r²SCAN+rVV10 gives Y/P co-doped tetragonal HfO2 (P42/nmc) with 9.38% Y and 9.38% P on the cation sites (stress-free, one quasi-random Hf26Y3P3O64 cell) (remark: this method missed its lab check; the tetragonal cell is distorted, and is tetragonal only on average) a total energy relative to monoclinic of -71.9 meV per formula unit.